PW6B95-D3(BJ)//ωB97X-D3(BJ) run on gas-phase silylation Mo(CH2CHCH2)Cp(CO)2 + SiHCl3 → Mo(SiCl3)Cp(CO)2 + CH3CHCH2 (remark: not checked against measurements; an atom bridges the metal and another atom in the product) finished: reaction enthalpy at 298 K = 21.9 kJ/mol
optB86b-vdW on r2SCAN geometries run on Mo2C [Pbcn], Sn migration by the vacancy mechanism, on Mo's site, paired with a vacancy of Mo, axes a < c < b, rich limits set by the pure elements or spontaneous vacancies, ignoring other compounds (remark: the same calculation in r2SCAN missed its lab check; diffusion in real samples may be far faster) finished: activation energy of diffusion with equilibrium vacancies (Mo-rich) = 5.16 eV, activation energy of diffusion with equilibrium vacancies (C-rich) = 4.88 eV
r2SCAN run on a-InGaZnO (In:Ga:Zn = 1:3:2), O atom (bonded to 2 Ga and 1 Zn; 3.50 Å from the defect) at interstitial H (charge -1; as H on metal; nearest metals In at 1.8 Å, In at 2.3 Å, Ga at 2.4 Å, Ga at 2.7 Å and Ga at 3.1 Å) (remark: such values missed their lab check; a learned potential made the glass; usually not the lowest form at this charge; includes a lasting rearrangement of the glass) finished: quadrupole coupling C_Q of ¹⁷O = 4.99 MHz, field-gradient asymmetry η = 0.75
ωB97X-D3(BJ) run on the product complex of the gas-phase ligand exchange ZrH2F2 + SiH4 → ZrH3F + SiH3F, singlet finished: Zr-F distance (bond that the reaction breaks) = 2.32 Å, Zr-F Mayer bond order (bond that the reaction breaks) = 0.20, Si-H distance (bond that the reaction breaks) = 2.63 Å, Si-H Mayer bond order (bond that the reaction breaks) = 0.06, Zr-H distance (bond that the reaction forms) = 1.87 Å, Zr-H Mayer bond order (bond that the reaction forms) = 0.88